DFT results

When the Mo/o-Hf₀.₅Zr₀.₅O₂/Mo stack in short circuit ((001)-oriented Pca2_1 film, (110)-oriented metal) (8 cation planes thick, ordered alloy, bcc Mo strained to fit the film, abrupt single-domain model, polarization counted from cubic fluorite, polarized from bottom to top, with one O moved from the film's outermost layer into the electrode at the bottom interface, one per 79 Å², neutral cell, planes counted from the interface that the polarization points away from) is calculated with r2SCAN+rVV10 (remark: not checked against measurements; the moved atom left the layer that it was put in), the defect-induced band shift relative to the Fermi level in cation plane 7 is 0.00 eV and the defect-induced band shift relative to the Fermi level in cation plane 8 is 0.00 eV.